Calculated properties

formula & case & method & remark & ²H quadrupole coupling C_Q (eQV_zz/h) [MHz] & asymmetry ηQ of the quadrupole coupling tensor \\
\hline
a-InGaZnO4 obtained at a quenching rate of 3 K ps⁻¹ & H atom (neighbours In at 1.85 Å (which has 4 O); nearest O at 2.52 and 2.60 Å) at an O vacancy holding one H (charge +1; as H on metal; the missing O was bonded to 3 Ga; nearest metals Ga at 1.6 Å, Ga at 2.1 Å, Ga at 2.7 Å, Ga at 2.8 Å and In at 3.3 Å) & LAK on r2SCAN geometries & such values missed their lab check, which had only other elements; a learned potential made the glass; includes a lasting rearrangement of the glass & 0.038 & 0.32 \\